DFT results

RbK2Bi [P-6m2], (11-20) surface, 6.2 Å film / WC / calculated smallest direct gap 0.363 eV
AgGaBr2I2 [P1, triclinic], neutral Ag on the I site (Ag(I)) (site 2 of 2), vs. pure elements, 30 atoms/cell / r2SCAN meta-GGA / formation energy 1.93 eV
NdTeCl, (001) surface slab, approx. thickness 8 Å, S instead of the outermost Te / DFT-LDA / net magnetic moment 1.00 μB/atom
LiNbO3-type lithium metatantalate, Ta-site Al (Al(Ta)), site fraction 1/8 / r2SCAN meta-GGA / net spin moment of the cell 2 μB / largest spin moment on one atom 0.511 μB
RuPtNiAl3 [P4mm, tetragonal], neutral vacancy on the Ni sublattice (V(Ni)), vs. pure elements, 24 atoms/cell / HSE06 hybrid DFT (remark: doubtful: it includes the strain energy of another functional's geometry) / formation energy 1.59 eV
Hf3AlN [Cmcm, orthorhombic], Hf-site W (W(Hf)) (15-fold site), site fraction 1/18 / PET-OMat-S (machine-learned potential) / substitution energy 1.40 eV
AgTeI [C2/m, monoclinic], (110) surface plane, slab thickness = 11.7 Å / GGA-PBEsol (remark: doubtful) / work function 5.32 eV
WRh3 [P63/mmc], (10-10) surface, 9.4 Å film / r2SCAN+SOC (remark: doubtful: it includes the strain energy of another functional's geometry) / surface energy 2.62 J/m2
Ca2SCl2 [R-3m] / MACE-MPA-0+D3(BJ) (machine-learned potential) / formation energy -2.50 eV/atom
Y8As3Te4Se [R-3m, rhombohedral], neutral Se interstitial (Se(i)), vs. pure elements, 32 atoms/cell / r2SCAN meta-GGA / formation energy 1.44 eV
Hg3SSe2 [Cc, monoclinic], (010) surface plane, slab thickness = 6.4 Å / HSEsol / calculated band gap 1.37 eV
Cs2Rb2Na8AsP3 [Fmm2] / r2SCAN meta-GGA / energy of mixing from CsRbNa4As2 and CsRbNa4P2 in the Pmm2 structure 0.318 meV/atom